Calculated properties

crystal	case	method	remark	result
aqueous cleavage of the Hf-O bond of Hf(OH)3-OSi(OH)3 (a cluster model of a silicate of Hf) by water	3 further explicit waters, in pure water, hydrolysis	LC-ωPBE-D3(BJ)/SMD//B3LYP-D4	this method missed its lab check; the metal has fewer neighbors than in many solids, so may react far more easily than its film; the metal may hold too few waters; ωB97M-V's barriers on metals are below measured ones; forms with a further bridge, which can be much lower, were left out	activation free energy at 25 °C (largest rise from the reactants or any earlier minimum) 49.5 kJ mol⁻¹; log10 of the Eyring rate constant per bond (s⁻¹) in pure water at 25 °C 4.1
oxidation of the Ge-Si bond in the SiGe cluster model GeH(GeH3)(SiH3)-SiH3 by aqueous peracetic acid	3 further explicit waters, etchant at 1 mol/L, one-step oxidation	PBE0-D3(BJ)/SMD//B3LYP-D4	this method missed its lab check; ωB97M-V's barriers for Ge and SiGe are far above those from measured etch rates	activation free energy at 25 °C (largest rise from the reactants or any earlier minimum) 97.4 kJ mol⁻¹; log10(k_Eyring/s⁻¹) per bond at 25 °C with 1 mol/L etchant -4.3